Computed values

hexagonal Na2ThF6 (P-62m), (10-10) surface plane, 15.6 Å thick film; DFT-r2SCAN; nearest-neighbor distance averaged over all atoms 2.253 Å; geometric slab thickness excluding atomic radii 13.90 Å; minimum atomic pair distance r_min 2.185 Å
tin dioxide (SnO2), (100) film, approx. thickness 12 Å, Se instead of the outermost O; DFT-PBEsol; density of states N(E) averaged over approximately E_F ± 0.2 eV 0.097 states/eV per atom
rock-salt hafnium nitride; DFT-PBE; a-axis lattice constant 4.542 Å; vs observed: a = 4.51 Å (NaCl type, powder, 302 K, X-ray diffraction)
monoclinic ordered SnS1.25Te0.75 (Cm), Al-for-Sn substitution (Al_Sn) (site 4 of 4), 12.5% Al substitution; DFT (LDA); density of states N(E) averaged over approximately E_F ± 0.4 eV 0.301 states/eV per atom
tetragonal ZrTi2N3 (I4/mmm), (110) surface plane, 4.4 Å thick film; DFT-r2SCAN; calculated E_g 0.00 eV
Ruddlesden-Popper Ba2SnO4 (I4/mmm); DFT (LDA); calculated E_g 2.66 eV
tetragonal Ga3P2As (I-4m2), (100) surface plane, 7.8 Å thick film; SCAN; valence band maximum below the vacuum level 5.37 eV
In2ScGaAl4N8 (Cm); DFT (LDA); calculated E_g 2.16 eV
trigonal sodium chromium disulfide (NaCrS2) (P-3m1); DFT-PBEsol; a-axis lattice constant 3.521 Å; c-axis length 6.518 Å; calculated density 3.301 g cm⁻³; nearest-neighbor distance averaged over all atoms 2.510 Å; minimum atomic pair distance r_min 2.400 Å; vs observed: NaCrS2 (caswellsilverite, R-3m): density = 3.3 g/cm³ (calculated from cell, X-ray)
Na6MnCl8 (Fm-3m); DFT-HSE06; largest atomic spin magnetic moment 4.487 μ_B
RuNi (R-3m); DFT-PBEsol; average volume per atom 12.0 Å3/atom
pseudobrookite magnesium dititanate, (001) surface plane, 15.2 Å thick film; AM05; valence band maximum below the vacuum level 6.06 eV
orthorhombic vanadium pentoxide (V2O5) (Pmmn), (010) surface plane, 11.6 Å thick film; DFT-r2SCAN (remark: doubtful: it includes the strain energy of another functional's geometry); γ_surf 0.61 J m⁻²
rhombohedral TiGePTe2 (R3m), sheet, 2 layers thick; r²SCAN+D3(BJ)-ATM; density of states N(E) averaged over approximately E_F ± 0.2 eV 0.386 states/eV per atom
monoclinic W2MoS3Se3 (Cm), sheet, 2 layers thick; PBE+D3(BJ) (remark: doubtful); valence band maximum below the vacuum level 5.34 eV
monoclinic PtNiGeSi (P21), (100) surface plane, 14.6 Å thick film; DFT-r2SCAN; density of states N(E) averaged over approximately E_F ± 0.2 eV 0.425 states/eV per atom
orthorhombic Nb2MoSi6 (C222); DFT-PBEsol; density of states N(E) averaged over approximately E_F ± 0.2 eV 0.340 states/eV per atom
orthorhombic ordered W0.5Mo0.5Se2 (Pmmn), neutral native Mo interstitial (Mo_i), pure-element reservoirs, 24-atom supercell; PET-OMat-S (machine-learned potential) (remark: doubtful: it includes the strain energy of another functional's geometry); ΔE_f 2.91 eV
α-silicon nitride, Sb-for-Si substitution (Sb_Si) (site 2 of 2), 1 out of 12; DFT-PBEsol (remark: doubtful: it includes the strain energy of another functional's geometry); substitutional energy 6.70 eV
TiNb2MoN4 (P-6m2); DFT-PBEsol; density of states N(E) averaged over approximately E_F ± 0.2 eV 0.504 states/eV per atom
trigonal IrCo3Ni2 (P-3m1); DFT-PBEsol; formation energy 0.08 eV atom⁻¹
orthorhombic Fe2CoPt (Cmcm), (001) surface plane, 8.1 Å thick film; WC; work function Φ 4.76 eV
monoclinic ordered W0.5Mo0.5Si2 (C2/m); PET-OMAD-S (machine-learned potential) (remark: without LO-TO splitting); maximum zone-center phonon frequency (no LO-TO splitting) 429 cm⁻¹
cubic carbon (C) (Fd-3m), substitutional P impurity (P_C), 1 out of 54; DFT-PBEsol (remark: doubtful: it includes the strain energy of another functional's geometry); substitutional energy 6.30 eV
trigonal ordered Si0.5Ge0.5 (P3m1), (11-20) surface plane, 7.9 Å layer with hydrogen surface passivation; PBE+rVV10L (remark: doubtful: it includes the strain energy of another functional's geometry); surface energy referenced to the bulk and molecular H2 0.345 J m⁻²
CuSnO2 (P4mm), sheet, 3 layers; PBE+D3(BJ) (remark: doubtful); density of states N(E) averaged over approximately E_F ± 0.2 eV 0.383 states/eV per atom
orthorhombic NiSBr (Pmmn), sheet, 2 layers thick; optB88-vdW; work function Φ 5.50 eV
rhombohedral SrPb2Al3Ge3H3 (R3); DFT-PBEsol (remark: doubtful: the cell and its end members may not have kept one structure); alloy formation enthalpy from the P3m1 parent compounds SrAlGeH and PbAlGeH 6.077 meV/atom
hexagonal Au2AgPd (P-6m2), (11-20) surface plane, 8.7 Å thick film; DFT-PBE; work function Φ 4.75 eV
half-Heusler ScPdSb; DFT-r2SCAN; ν (Hill average) 0.298; polycrystalline P-wave velocity 4.977 km/s; transverse elastic wave velocity in the polycrystal 2.669 km/s; Debye temperature (elastic) 320.3 K
NiW, (110) film, approx. thickness 9 Å, Mn instead of the outermost W; DFT-r2SCAN; work function Φ 4.34 eV
BaSnS2, (010) film, with a thickness of about 12 Å; DFT-PBE; valence band maximum below the vacuum level 3.71 eV